Computed values

With GGA-PBEsol, we obtain for ZrRuRhGa in F-43m (+1.12% shear strain between [110] and [001]) (remark: without LO-TO splitting) a top zone-centre optical mode of 217 cm^-1. With SOGGA, we obtain for Al4YZr in #216 (remark: without LO-TO splitting) a top zone-centre optical mode of 451 cm^-1.